compound & symmetry & system & functional & remark & result \\
\hline
MgCdSn2As4 & I-4 & holes & r2SCAN + SOC & The undoped crystal's own electrons and holes change the coefficient by 10 μV/K or more up to 10¹⁸ per cm³ at 600 K and up to 10¹⁹ at 900 K, and the second set's often at heavier doping and lower temperature too. Those values, of which some even have their sign reversed, hang on the gap, and on giving electrons and holes the same relaxation time. r2SCAN usually makes a gap too narrow. HSE06 gives these bands a gap of 0.80 eV & highest power factor over relaxation time (with a coefficient of at least 100 microvolt per K, 300 K) 7.3 ×10¹⁰ W/(m K² s); highest power factor over relaxation time (with a coefficient of at least 100 microvolt per K, 600 K) 30 ×10¹⁰ W/(m K² s) \\
ZrSrN₂ & R3̄m, rhombohedral & holes in the valence band & HSE06 + SOC & - & highest power factor over relaxation time (with a coefficient of at least 100 microvolt per K, 600 K) 25 ×10¹⁰ W/(m K² s) \\
Ga₅O₈H & P6₃mc, hexagonal & holes in the valence band & HSE06 + SOC & - & highest power factor over relaxation time (300 K) 12 ×10¹⁰ W/(m K² s); highest power factor over relaxation time (600 K) 16 ×10¹⁰ W/(m K² s); highest power factor over relaxation time (900 K) 17 ×10¹⁰ W/(m K² s) \\
TaGaO₄ & I4₁md, tetragonal & holes in the valence band & r2SCAN + SOC & - & highest power factor over relaxation time (300 K) 5.7 ×10¹⁰ W/(m K² s); highest power factor over relaxation time (600 K) 15 ×10¹⁰ W/(m K² s); highest power factor over relaxation time (900 K) 25 ×10¹⁰ W/(m K² s) \\
TiCaSi₂O₇ & C2, monoclinic & mobile electrons & r2SCAN + SOC & The electrons are so heavy that they may hop rather than move in bands, which the calculation assumes & highest power factor over relaxation time (300 K) 4.0 ×10¹⁰ W/(m K² s); highest power factor over relaxation time (600 K) 4.3 ×10¹⁰ W/(m K² s); highest power factor over relaxation time (900 K) 4.9 ×10¹⁰ W/(m K² s) \\
BaSe₂F₁₀ & C2/c, monoclinic & mobile electrons & r2SCAN + SOC & - & highest power factor over relaxation time (300 K) 9.1 ×10¹⁰ W/(m K² s); highest power factor over relaxation time (600 K) 13 ×10¹⁰ W/(m K² s); highest power factor over relaxation time (900 K) 14 ×10¹⁰ W/(m K² s) \\
Pd3V2S8 & P-3m1 & holes & HSE06 + SOC & - & highest power factor over relaxation time (300 K) 17 ×10¹⁰ W/(m K² s); highest power factor over relaxation time (600 K) 31 ×10¹⁰ W/(m K² s); highest power factor over relaxation time (900 K) 44 ×10¹⁰ W/(m K² s) \\
vacancy-ordered double perovskite SnCs₂Cl₆ & - & holes in the valence band & r2SCAN + SOC & - & highest power factor over relaxation time (300 K) 23 ×10¹⁰ W/(m K² s); highest power factor over relaxation time (600 K) 31 ×10¹⁰ W/(m K² s); highest power factor over relaxation time (900 K) 35 ×10¹⁰ W/(m K² s) \\
CdGeAsP & Cc, monoclinic & mobile electrons & HSE06 + SOC & - & highest power factor over relaxation time (with a coefficient of at least 100 microvolt per K, 300 K) 1.1 ×10¹⁰ W/(m K² s); highest power factor over relaxation time (with a coefficient of at least 100 microvolt per K, 600 K) 2.9 ×10¹⁰ W/(m K² s) \\
PdNi₃Zr₂HfAs₄ & Pm, monoclinic & holes in the valence band & HSE06 + SOC & - & highest power factor over relaxation time (300 K) 0.65 ×10¹⁰ W/(m K² s); highest power factor over relaxation time (600 K) 1.5 ×10¹⁰ W/(m K² s); highest power factor over relaxation time (900 K) 1.5 ×10¹⁰ W/(m K² s) \\
In₂ZnTeS₃ & P1, triclinic & holes in the valence band & HSE06 + SOC & - & highest power factor over relaxation time (with a coefficient of at least 100 microvolt per K, 300 K) 7.3 ×10¹⁰ W/(m K² s) \\
Ag₂Ba₃S₄ & C2/m, monoclinic & mobile electrons & HSE06 + SOC & - & highest power factor over relaxation time (300 K) 7.1 ×10¹⁰ W/(m K² s); highest power factor over relaxation time (600 K) 17 ×10¹⁰ W/(m K² s); highest power factor over relaxation time (900 K) 27 ×10¹⁰ W/(m K² s) \\
HfTi2O6 & C2/m & holes & r2SCAN + SOC & - & highest power factor over relaxation time (300 K) 33 ×10¹⁰ W/(m K² s); highest power factor over relaxation time (600 K) 56 ×10¹⁰ W/(m K² s); highest power factor over relaxation time (900 K) 65 ×10¹⁰ W/(m K² s) \\
α-MoO₃ & Pnma, orthorhombic & mobile electrons & HSE06 + SOC & - & highest power factor over relaxation time (300 K) 14 ×10¹⁰ W/(m K² s); highest power factor over relaxation time (600 K) 32 ×10¹⁰ W/(m K² s); highest power factor over relaxation time (900 K) 50 ×10¹⁰ W/(m K² s) \\
CdMgTeSe & R3m, rhombohedral & mobile electrons & r2SCAN + SOC & - & highest power factor over relaxation time (300 K) 1.6 ×10¹⁰ W/(m K² s); highest power factor over relaxation time (600 K) 4.4 ×10¹⁰ W/(m K² s); highest power factor over relaxation time (900 K) 8.0 ×10¹⁰ W/(m K² s) \\
Li₂CN₂ & I4/mmm, tetragonal & mobile electrons & HSE06 + SOC & - & highest power factor over relaxation time (with a coefficient of at least 100 microvolt per K, 600 K) 16 ×10¹⁰ W/(m K² s) \\
Ba₂OSe & P4/nmm, tetragonal & holes in the valence band & r2SCAN + SOC & - & highest power factor over relaxation time (300 K) 17 ×10¹⁰ W/(m K² s); highest power factor over relaxation time (600 K) 41 ×10¹⁰ W/(m K² s); highest power factor over relaxation time (900 K) 57 ×10¹⁰ W/(m K² s) \\
WBi₂O₆ & Aea2, orthorhombic & mobile electrons & r2SCAN + SOC & - & highest power factor over relaxation time (300 K) 6.6 ×10¹⁰ W/(m K² s); highest power factor over relaxation time (600 K) 14 ×10¹⁰ W/(m K² s); highest power factor over relaxation time (900 K) 22 ×10¹⁰ W/(m K² s) \\
SnBa₃O & Imma, orthorhombic & holes in the valence band & r2SCAN + SOC & The undoped crystal's own electrons and holes change the coefficient by 10 μV/K or more up to 10¹⁹ per cm³ at 300 K, up to 10²⁰ at 600 K and up to 10²⁰ at 900 K, and the second set's often at heavier doping and lower temperature too. Those values hang on the gap, and on giving electrons and holes the same relaxation time. r2SCAN usually makes a gap too narrow. HSE06 gives these bands a gap of 0.02 eV & highest power factor over relaxation time (with a coefficient of at least 100 microvolt per K, 300 K) 4.4 ×10¹⁰ W/(m K² s); highest power factor over relaxation time (with a coefficient of at least 100 microvolt per K, 600 K) 9.4 ×10¹⁰ W/(m K² s) \\
Zn₂Cd₂TeSe₃ & C2, monoclinic & holes in the valence band & r2SCAN + SOC & - & highest power factor over relaxation time (300 K) 6.2 ×10¹⁰ W/(m K² s); highest power factor over relaxation time (600 K) 20 ×10¹⁰ W/(m K² s); highest power factor over relaxation time (900 K) 39 ×10¹⁰ W/(m K² s) \\
Ag₂KSbS₄ & I4̄2m, tetragonal & mobile electrons & r2SCAN + SOC & The undoped crystal's own electrons and holes change the coefficient by 10 μV/K or more up to 10¹⁸ per cm³ at 900 K, and the second set's often at heavier doping and lower temperature too. Those values hang on the gap, and on giving electrons and holes the same relaxation time. r2SCAN usually makes a gap too narrow. HSE06 gives these bands a gap of 1.28 eV & highest power factor over relaxation time (300 K) 2.0 ×10¹⁰ W/(m K² s); highest power factor over relaxation time (600 K) 5.3 ×10¹⁰ W/(m K² s); highest power factor over relaxation time (900 K) 8.8 ×10¹⁰ W/(m K² s) \\
BaB₂Se₆ & Cmce, orthorhombic & mobile electrons & HSE06 + SOC & - & highest power factor over relaxation time (300 K) 13 ×10¹⁰ W/(m K² s); highest power factor over relaxation time (600 K) 27 ×10¹⁰ W/(m K² s); highest power factor over relaxation time (900 K) 35 ×10¹⁰ W/(m K² s) \\
Ga₂In₆PdO₈ & Fm3̄m, cubic & mobile electrons & HSE06 + SOC & - & highest power factor over relaxation time (300 K) 1.8 ×10¹⁰ W/(m K² s); highest power factor over relaxation time (600 K) 8.1 ×10¹⁰ W/(m K² s); highest power factor over relaxation time (900 K) 19 ×10¹⁰ W/(m K² s) \\
HgTlCl₃ & Pnma, orthorhombic & holes in the valence band & HSE06 + SOC & - & highest power factor over relaxation time (300 K) 8.7 ×10¹⁰ W/(m K² s); highest power factor over relaxation time (600 K) 18 ×10¹⁰ W/(m K² s); highest power factor over relaxation time (900 K) 22 ×10¹⁰ W/(m K² s) \\